{"formula": "YZrNi2", "sg": "Pmn21", "xc": "r²SCAN", "mass per unit volume [g cm⁻³]": 6.79, "formation energy ΔEcp relative to the most competing phases [meV atom⁻¹]": 12, "atomisation energy per atom [eV per atom]": 5.18, "total DOS at the Fermi energy [per eV per atom]": 0.86}
{"formula": "ThO2 (20-21) surface", "sg": "P63/mmc", "xc": "r²SCAN+rVV10", "remark": "perhaps lowered by a distortion", "surface energy γ [J/m^2]": 0.52}
{"formula": "ZnAl2TiN4", "sg": "Pc", "xc": "r²SCAN", "atomic volume [A^3/atom]": 11.2}
{"formula": "NaSiB3", "sg": "R-3m", "xc": "r²SCAN+rVV10", "atomic volume [A^3/atom]": 11.7}
{"formula": "Sr3Cu3Mn2O4S3", "sg": "Pmm2", "xc": "r²SCAN", "maximum atomic magnetic moment μ_max [μ_B]": 3.61, "saturation magnetization [T]": 0.00, "modulus of the electron spin polarization P(EF) [%]": 18, "energy of the lowest non-ferromagnetic order relative to the ferromagnetic state [meV per magnetic atom]": -36}
{"formula": "TiTlPb", "sg": "Fddd", "xc": "r²SCAN", "remark": "the magnetic order is undecided", "maximum atomic magnetic moment μ_max [μ_B]": 0.79, "saturation magnetization [T]": 0.00, "modulus of the electron spin polarization P(EF) [%]": 0.00, "energy of the lowest non-ferromagnetic order relative to the ferromagnetic state [meV per magnetic atom]": -2.3}
{"formula": "In8Ga3N11", "sg": "P21", "xc": "r²SCAN", "atomic volume [A^3/atom]": 14.3}
{"formula": "full-Heusler Ru2HfAl (111) surface", "xc": "r²SCAN", "surface energy γ [J/m^2]": 2.69}
{"formula": "Au2TiAl", "sg": "Fm-3m", "xc": "r²SCAN", "modulus of rigidity [GPa]": 28, "modulus of elasticity [GPa]": 81}
{"formula": "BaCaLuHO3", "sg": "Pnma", "xc": "HSE", "computed energy band gap [eV]": 4.75}
{"formula": "Nb9Sn4C6", "sg": "R-3m", "xc": "r²SCAN", "mass per unit volume [g cm⁻³]": 8.20, "formation energy ΔEcp relative to the most competing phases [meV atom⁻¹]": 56, "atomisation energy per atom [eV per atom]": 6.62, "total DOS at the Fermi energy [per eV per atom]": 0.47}
{"formula": "Ba2HfTe4 (011) surface", "sg": "Pbam", "xc": "r²SCAN+rVV10", "surface energy γ [J/m^2]": 0.43}
{"formula": "CuP15 (021) surface", "sg": "P21/c", "xc": "r²SCAN", "remark": "perhaps lowered by a distortion", "surface energy γ [J/m^2]": 0.14}
{"formula": "MoIn16Al16Sb31", "sg": "Cmm2", "xc": "r²SCAN+rVV10", "atomic volume [A^3/atom]": 31.4}
{"formula": "NaTa6W7Sb2", "sg": "P4/mmm", "xc": "r²SCAN", "mass per unit volume [g cm⁻³]": 15.01, "formation energy ΔEcp relative to the most competing phases [meV atom⁻¹]": 56, "atomisation energy per atom [eV per atom]": 6.98, "total DOS at the Fermi energy [per eV per atom]": 0.38}
{"formula": "CsRh4ZnAs3", "sg": "P4/mmm", "xc": "r²SCAN+rVV10", "magnetic moment per atom [μ_B/atom]": 0.00}
{"formula": "W23Sn3Bi3", "sg": "P4mm", "xc": "r²SCAN+rVV10", "atomic volume [A^3/atom]": 18.7}
{"formula": "Ni3As4O8", "sg": "P-421c", "xc": "r²SCAN+U", "compression modulus [GPa]": 100}
{"formula": "BaGeO3", "sg": "P212121", "xc": "r²SCAN", "atomic volume [A^3/atom]": 17.1}
{"formula": "AgHgAl", "sg": "P-3m1", "xc": "r²SCAN", "formation enthalpy [eV per atom]": 0.04}
{"formula": "Na8Bi7SbO24", "sg": "R3", "xc": "HSE", "computed fundamental gap including spin–orbit effects [eV]": 2.87, "mass per unit volume [g cm⁻³]": 6.28, "formation energy ΔEcp relative to the most competing phases [meV atom⁻¹]": 1}
{"formula": "GaZr4N4", "sg": "P4mm", "case": "neutral missing gallium atom (VGa), Ga-rich conditions", "xc": "r²SCAN", "formation enthalpy [eV]": 0.39}
{"formula": "Gd3CuO6", "sg": "P-1", "xc": "r²SCAN+U", "compression modulus [GPa]": 137}
{"formula": "ordered Hf0.8Zr0.2Ni3", "sg": "P4/mmm", "xc": "r²SCAN", "formation enthalpy [eV per atom]": -0.45}